First-principles data

SrNiAgSi (R3m); SevenNet-l3i5 (machine-learned potential); V/N 20.9 Å3/atom